DFT results

compound, space group, case, method, remark, result, experiment
Pt2Cu, -, "(001) film, thickness ≈ 11 Å", HSE06, -, electronic DOS in a window of about ±0.2 eV centered on the Fermi energy 0.828 states/eV per atom, -
Al5As4Sb, Imm2, "neutral Sb-on-Al antisite (next to 4 As), 30-atom cell, from the pure elements", LDA, doubtful: it includes the strain energy of another functional's geometry, defect formation enthalpy ΔHf 2.34 eV, -
ScZnIn, No. 189, "(10-10)-oriented surface, 6.6-Å-thick slab", PBEsol, -, vacuum work function 3.89 eV, -
NbPd3, No. 194, -, LAK, -, electronic DOS in a window of about ±0.4 eV centered on the Fermi energy 0.560 states/eV per atom, -
Mg5Au3, No. 140, -, LDA, -, electronic DOS in a window of about ±0.4 eV centered on the Fermi energy 0.274 states/eV per atom, -
CrAu8Ag2, No. 2, -, PBEsol, not the ground state, lowest Γ-point phonon frequency excluding acoustic modes (imaginary reported as negative) 53.33 cm-1, -
RuCo4In2Ga, No. 107, -, BEEF-vdW, doubtful: it includes the strain energy of another functional's geometry, energy relative to the composition-weighted average of RuCo4Ga3 and RuCo4In3 in their P4/mmm forms 37.27 meV/atom, -
Rb2KOCl, No. 63, -, PBEsol, -, atomic volume 28.4 Å³ per atom, -
Rh2Ni3, -, "(0001) film, roughly 10 Å in thickness, corresponding to a {111} face of the cubic parent", HISS, -, net magnetization 0.89 Bohr magnetons per atom, -
Cd3ZnS2Te2, Pmm2, "I substituting for Te (next to 2 Cd and 2 Zn), 1 in 8", HSE06, -, ΔE_sub 1.15 eV, -
TaRh2Zn, I4/mmm, "Hg substituting for Zn, 1 in 8", r2SCAN, -, ΔE_sub 1.38 eV, -
Hf2Fe7, No. 12, "neutral O_i center, 36 atoms per supercell", PBEsol, -, electronic DOS in a window of about ±0.4 eV centered on the Fermi energy 1.042 states/eV per atom; spin polarization near EF -18.36 %; total magnetization of the cell 50.33 μ_B; highest spin moment of any atom 2.142 μ_B, -
Sr3MgIn, Cmcm, -, PBEsol, -, electronic DOS in a window of about ±0.2 eV centered on the Fermi energy 0.691 states/eV per atom, -
cuprous chromite, No. 63, "neutral Vac_Cu center, 32 atoms per supercell", vdW-DF2, -, computed widest band gap in the vicinity of the Fermi level 1.283 eV; computed energy gap between occupied and unoccupied states 0.000 eV, undoped CuCrO2 (R-3m): band gap 3.2 eV
CoGa5, I4/mcm, "neutral Co vacancy, 24-atom cell", HSEsol, -, electronic DOS in a window of about ±0.4 eV centered on the Fermi energy 0.272 states/eV per atom, -
alpha-Sr2VO4, I4/mmm, "(001) surface, 12.6 Å film", r2SCAN, -, net magnetization 0.14 Bohr magnetons per atom, -
CaAu3Zn3, No. 176, "(0001)-oriented surface, 10.5-Å-thick slab", r2SCAN, doubtful, electronic DOS in a window of about ±0.2 eV centered on the Fermi energy 0.294 states/eV per atom, -
Sr2Cu2HfSe5, No. 12, "(010)-oriented surface, 8.0-Å-thick slab", r2SCAN, -, ⟨dNN⟩ 2.538 Å; film thickness t from the outermost nuclear positions 7.293 Å; shortest interatomic contact 2.340 Å, -
WMo4Ge10, No. 69, -, HSEsol, -, electronic DOS in a window of about ±0.4 eV centered on the Fermi energy 0.123 states/eV per atom, -
GaAlS3, Cmc21, "sheet, 1 layer", PBEsol+D3, -, CBM depth below vacuum 3.78 eV, -
Ag2RhCl6, R-3, "sheet, 2 layers", r²SCAN+D3(BJ)-ATM+SOC, -, electronic DOS in a window of about ±0.2 eV centered on the Fermi energy 1.232 states/eV per atom, -
Mg4Ni3Cu, No. 12, -, HSE06, -, electronic DOS in a window of about ±0.4 eV centered on the Fermi energy 0.385 states/eV per atom, -
V6RhSi, No. 200, "Sn_Si center, substitution level 1/4", r2SCAN, -, ΔE_sub 1.72 eV, -
Ag9Cu, No. 83, "(101)-oriented surface, 13.5-Å-thick slab", r2SCAN, -, vacuum work function 4.11 eV, -
BaPt4Si4, No. 87, -, r2SCAN, -, ΔEf -0.88 eV/atom, -
LaTaGe, -, "(100) film, film thickness ~8 Å, plane indexed on the ordered lattice, Sc replacing the outermost La atoms", HSE06, -, computed E_gap 0.00 eV, -
Ti2Ru4Ni2AlSi3, No. 107, -, LDA, doubtful: it includes the strain energy of another functional's geometry, energy relative to the composition-weighted average of TiRu2NiAl2 and TiRu2NiSi2 in their P4mm forms -31.10 meV/atom, -
Sc3AgIn2, No. 164, "(10-10)-oriented surface, 4.3-Å-thick slab", BEEF-vdW, doubtful: it includes the strain energy of another functional's geometry, surface energy 1.17 J/m2, -
In2GaTe2Se, No. 107, "(100)-oriented surface, 8.4-Å-thick slab", HISS, -, computed E_gap 0.00 eV, -
PtAuAl4, No. 123, "neutral Vac_Au center, 24 atoms per supercell", PBEsol, -, electronic DOS in a window of about ±0.4 eV centered on the Fermi energy 0.395 states/eV per atom, -
cubic double perovskite strontium aluminum niobate, -, -, r2SCAN, -, computed widest band gap in the vicinity of the Fermi level 3.496 eV; computed energy gap between occupied and unoccupied states 3.496 eV, -
L21 HfPd2Al, -, "(110)-oriented surface, 6.7-Å-thick slab", PBEsol, -, surface energy 1.64 J/m2, -